First-principles data

Cd7ZnSe8 (P3m1) by DD-RSH-CAM -> calculated band gap 1.99 eV
tetragonal NaPVO4 (I-4, #82), in the NaBVO4 lattice by r²SCAN -> largest atomic spin magnetic moment 2.231 Bohr magnetons